Sc6 Se8 Y1 (Fm3̄m), wavelength: 633, thickness: 10 by PBEsol => CIELAB yellow-blue coordinate b* -14, chroma C* 15, solar absorptance αs (flat surface) 54 %, light transmittance τv of a layer of thickness 10 nm under daylight illumination 68 %, bandwidth of hyperbolic dispersion 0.00 eV, reflectivity difference ΔR between polarisations at λ = 633 nm 0 points
Li3Ag2F4 (P3m1) by r2SCAN => density 4.94 g/cm^3, formation energy with respect to competing phases 61 meV/atom, E_coh 3.89 eV per atom, DOS(EF) 0.04 per eV per atom
Ag1 Cu1 Si1 Te3(001) surface (Cc) by r2SCAN (remark: may be polar) => surface energy γ 0.38 J/m²
Hf2 N3 Nb3 O9 Ti1(311̄) surface (P2₁) by r2SCAN (remark: may be polar) => surface energy γ 1.41 J/m²
In1 Ni4 O8 (R3̄m), double counting: following, bands: r2scan, kelvin: 600 by r2SCAN+DMFT at 600 K, paramagnetic, with an assumed rate for phonons (remark: with mostly assumed scattering) => ρ(T = 600 K) calculated within DMFT 418 micro-ohm cm, DMFT Seebeck coefficient at 600 K -47 uV/K
GeNb9O9Cl20F (Cm) by r2SCAN+D4 => V/N 21.0 Å³/atom
layered perovskite La₂Ti₂O₇ (P2₁) by r2SCAN => static dielectric constant κ 61.5 [experimental value: static permittivity 47 (ceramic, at 7.8 GHz)]
C4 Ge1 Si3 (I4̄2m) by a fit to the RPA's screening (on r2SCAN's bands) => screening wavenumber 1.44 Å⁻¹